{"formula": "amorphous oxide with a metal composition of In:Ga:Zn = 1:1:2", "case": "9 non-hydroxyl O atoms (those within 4 Å of the defect) at interstitial H (charge -1; as a hydroxyl; nearest metals Zn at 2.5 Å, Zn at 2.5 Å, Zn at 2.6 Å, Ga at 2.7 Å and In at 2.8 Å)", "xc": "r2SCAN meta-GGA", "remark": "not checked against measurements; a learned potential made the glass; metals trap two of the electrons, and in HSE06 such forms are almost never as stable as charge +1; includes a lasting rearrangement of the glass; without the cell's charged background, about 0.2 eV higher per unit of positive charge", "mean initial-state O 1s binding-energy shift (relative to the same atoms without the defect) [eV]": -0.24}
{"formula": "amorphous oxide with a metal composition of In:Ga:Zn = 1:3:2", "case": "12 non-hydroxyl O atoms (those within 4 Å of the defect) at interstitial H (charge -1; as a hydroxyl; nearest metals Zn at 2.4 Å, In at 2.7 Å, Ga at 2.7 Å, Zn at 2.7 Å and In at 2.8 Å)", "xc": "r2SCAN meta-GGA", "remark": "not checked against measurements; a learned potential made the glass; metals trap two of the electrons, and in HSE06 such forms are almost never as stable as charge +1; includes a lasting rearrangement of the glass; without the cell's charged background, about 0.2 eV higher per unit of positive charge", "mean initial-state O 1s binding-energy shift (relative to the same atoms without the defect) [eV]": -0.16}
{"formula": "amorphous oxide with a metal composition of In:Ga:Zn = 2:2:1", "case": "12 non-hydroxyl O atoms (those within 4 Å of the defect) at interstitial H (charge -1; as a hydroxyl; nearest metals Zn at 2.5 Å, In at 2.7 Å, Zn at 2.7 Å, In at 3.0 Å and Ga at 3.1 Å)", "xc": "r2SCAN meta-GGA", "remark": "not checked against measurements; a learned potential made the glass; metals trap two of the electrons, and in HSE06 such forms are almost never as stable as charge +1; without the cell's charged background, about 0.2 eV higher per unit of positive charge", "mean initial-state O 1s binding-energy shift (relative to the same atoms without the defect) [eV]": -0.07}
{"formula": "low-density a-InGaZnO4 (ρ = 5.53 g/cm³)", "case": "96 O atoms, non-defective cell, melt-quench realization 3", "xc": "r2SCAN meta-GGA", "remark": "not checked against measurements; a learned potential made the glass", "mean initial-state O 1s binding-energy shift (of the 4 bonded to 2 In and 1 Zn, relative to the mean of all) [eV]": -0.39, "mean initial-state O 1s binding-energy shift (of the 4 bonded to 2 In and 2 Zn, relative to the mean of all) [eV]": 0.04, "mean initial-state O 1s binding-energy shift (of the 6 bonded to 3 In, relative to the mean of all) [eV]": -0.31, "mean initial-state O 1s binding-energy shift (of the 7 bonded to 3 In and 1 Ga, relative to the mean of all) [eV]": 0.13, "mean initial-state O 1s binding-energy shift (of the 5 bonded to 3 In and 1 Zn, relative to the mean of all) [eV]": 0.10, "mean initial-state O 1s binding-energy shift (of the 11 bonded to 1 In and 2 Ga, relative to the mean of all) [eV]": 0.14}
{"formula": "amorphous oxide with a metal composition of In:Ga:Zn = 10:1:1", "case": "11 O atoms (those within 4 Å of the defect) at an O vacancy (charge 0; the missing O was bonded to 3 In; nearest metals In at 1.9 Å, In at 2.0 Å, In at 2.3 Å, In at 3.5 Å and In at 3.8 Å)", "xc": "r2SCAN meta-GGA", "remark": "not checked against measurements; a learned potential made the glass; it may ionize in a larger cell", "mean initial-state O 1s binding-energy shift (relative to the same atoms without the defect) [eV]": 0.08}
{"formula": "Hf0.5Zr0.5O2/SiO2/Si(001)", "case": "model's 2 O atoms bonded to four Zr in the amorphous Hf0.5Zr0.5O2 in a stack", "xc": "PBEsol on HSE06 geometries", "remark": "atoms' shifts narrowly missed their lab check; one small model of the interface; includes this model's interface dipole", "mean initial-state O 1s binding-energy shift (relative to the mean line inside the amorphous SiO2 on the channel's upper face) [eV]": 0.25, "lowest initial-state O 1s binding-energy shift (relative to the mean line inside the amorphous SiO2 on the channel's upper face) [eV]": 0.02, "highest initial-state O 1s binding-energy shift (relative to the mean line inside the amorphous SiO2 on the channel's upper face) [eV]": 0.47}
{"formula": "a-In-Ga-O (cation ratio In:Ga = 1:2)", "case": "14 O atoms (those within 4 Å of the defect) at an O vacancy holding one H (charge +1; as H on metal; the missing O was bonded to 1 In and 2 Ga; nearest metals Ga at 1.9 Å, Ga at 2.0 Å, In at 2.3 Å, In at 3.3 Å and Ga at 3.5 Å)", "xc": "r2SCAN meta-GGA", "remark": "not checked against measurements; a learned potential made the glass; without the cell's charged background, about 0.2 eV higher per unit of positive charge", "mean initial-state O 1s binding-energy shift (relative to the same atoms without the defect) [eV]": 0.16}
{"formula": "HfO2/SiO2 on Si(001) (model 2)", "case": "model's 6 O atoms bonded to one Hf and one Si in the amorphous SiO2 on the channel's lower face in a stack", "xc": "PBEsol on HSE06 geometries", "remark": "atoms' shifts narrowly missed their lab check; one small model of the interface; includes this model's interface dipole", "mean initial-state O 1s binding-energy shift (relative to the mean line inside the amorphous SiO2 on the channel's upper face) [eV]": -1.11, "lowest initial-state O 1s binding-energy shift (relative to the mean line inside the amorphous SiO2 on the channel's upper face) [eV]": -1.28, "highest initial-state O 1s binding-energy shift (relative to the mean line inside the amorphous SiO2 on the channel's upper face) [eV]": -0.94}
{"formula": "amorphous In-Zn oxide (In:Zn = 1:5)", "case": "12 O atoms (those within 4 Å of the defect) at an O vacancy holding one H (charge +1; as H on metal; the missing O was bonded to 1 In and 3 Zn; nearest metals Zn at 1.9 Å, Zn at 2.0 Å, In at 2.4 Å, Zn at 2.8 Å and Zn at 3.1 Å)", "xc": "r2SCAN meta-GGA", "remark": "not checked against measurements; a learned potential made the glass; without the cell's charged background, about 0.2 eV higher per unit of positive charge", "mean initial-state O 1s binding-energy shift (relative to the same atoms without the defect) [eV]": 0.18}
{"formula": "amorphous In-Ga-Zn oxide (In:Ga:Zn = 3:1:1)", "case": "14 O atoms (those within 4 Å of the defect) at an O vacancy holding one H (charge +1; as H on metal; the missing O was bonded to 2 In and 2 Zn; nearest metals Zn at 2.0 Å, In at 2.1 Å, In at 2.4 Å, Zn at 2.6 Å and Zn at 3.1 Å)", "xc": "r2SCAN meta-GGA", "remark": "not checked against measurements; a learned potential made the glass; without the cell's charged background, about 0.2 eV higher per unit of positive charge", "mean initial-state O 1s binding-energy shift (relative to the same atoms without the defect) [eV]": 0.13}
{"formula": "amorphous oxide with a metal composition of In:Ga:Zn = 5:1:3", "case": "12 O atoms (those within 4 Å of the defect) at interstitial H (charge -1; as H on metal; nearest metals Zn at 1.7 Å, Zn at 1.8 Å, Zn at 1.9 Å, In at 3.3 Å and In at 3.3 Å)", "xc": "r2SCAN meta-GGA", "remark": "not checked against measurements; a learned potential made the glass; usually not the lowest form at this charge; without the cell's charged background, about 0.2 eV higher per unit of positive charge", "mean initial-state O 1s binding-energy shift (relative to the same atoms without the defect) [eV]": -0.20}
{"formula": "amorphous oxide with a metal composition of In:Ga:Zn = 1:1:4", "case": "19 non-hydroxyl O atoms (those within 4 Å of the defect) at an O vacancy holding two H (charge +2; as one H on metal and a hydroxyl; the missing O was bonded to 2 Ga and 1 Zn; nearest metals Ga at 1.8 Å, Zn at 1.9 Å, Ga at 2.0 Å, Ga at 3.2 Å and Ga at 3.4 Å)", "xc": "r2SCAN meta-GGA", "remark": "not checked against measurements; a learned potential made the glass; without the cell's charged background, about 0.2 eV higher per unit of positive charge", "mean initial-state O 1s binding-energy shift (relative to the same atoms without the defect) [eV]": 0.17}
{"formula": "HfO2/In-terminated InP(001)", "case": "model's 9 O atoms bonded to two Hf and one In in the amorphous HfO2 in a stack", "xc": "PBEsol on HSE06 geometries", "remark": "atoms' shifts narrowly missed their lab check; one small model of the interface", "mean initial-state O 1s binding-energy shift (relative to the mean line inside the amorphous HfO2) [eV]": 0.13, "lowest initial-state O 1s binding-energy shift (relative to the mean line inside the amorphous HfO2) [eV]": -0.14, "highest initial-state O 1s binding-energy shift (relative to the mean line inside the amorphous HfO2) [eV]": 0.35}
{"formula": "amorphous oxide with a metal composition of In:Ga:Zn = 4:2:3", "case": "12 O atoms (those within 4 Å of the defect) at an O vacancy (charge +2; the missing O was bonded to 1 In, 2 Ga and 1 Zn; nearest metals In at 2.2 Å, Ga at 2.2 Å, Ga at 2.4 Å, Zn at 3.1 Å and Ga at 3.2 Å)", "xc": "r2SCAN meta-GGA", "remark": "not checked against measurements; a learned potential made the glass; the structure isn't a minimum in HSE06; without the cell's charged background, about 0.2 eV higher per unit of positive charge", "mean initial-state O 1s binding-energy shift (relative to the same atoms without the defect) [eV]": 0.10}
{"formula": "amorphous oxide with a metal composition of In:Ga:Zn = 5:1:6", "case": "11 O atoms (those within 4 Å of the defect) at an O vacancy (charge 0; the missing O was bonded to 2 In and 2 Zn; nearest metals In at 1.6 Å, Zn at 1.8 Å, Zn at 2.1 Å, In at 2.3 Å and Ga at 3.7 Å)", "xc": "r2SCAN meta-GGA", "remark": "not checked against measurements; a learned potential made the glass", "mean initial-state O 1s binding-energy shift (relative to the same atoms without the defect) [eV]": 0.14}
{"formula": "a-Ga-Zn-O (cation ratio Ga:Zn = 2:1)", "case": "10 O atoms (those within 4 Å of the defect) at an O vacancy holding one H (charge -1; as H on metal; the missing O was bonded to 3 Ga; nearest metals Ga at 1.8 Å, Ga at 2.4 Å, Ga at 2.5 Å, Ga at 2.6 Å and Zn at 3.0 Å)", "xc": "r2SCAN meta-GGA", "remark": "not checked against measurements; a learned potential made the glass; metals trap two of the electrons, and in HSE06 such forms are almost never as stable as charge +1; without the cell's charged background, about 0.2 eV higher per unit of positive charge", "mean initial-state O 1s binding-energy shift (relative to the same atoms without the defect) [eV]": -0.13}